With HSE06, we obtain for the Cl interstitial in amorphous O66.67Te33.33 (remark: this method missed its lab check; a learned potential made the glass; only 2 of 6 sites gave a value) a site-to-site standard deviation of the vertical transition level (+1 → 0) relative to the valence band maximum of 0.06 eV.

Calculations on a W-for-Si substitution in amorphous N57.14Si42.86 with HSE06 (remark: this method missed its lab check in oxides; a learned potential made the glass; often inside a band) yield a site-to-site standard deviation of the vertical transition level (+1 → +2) relative to the valence band maximum of 0.47 eV.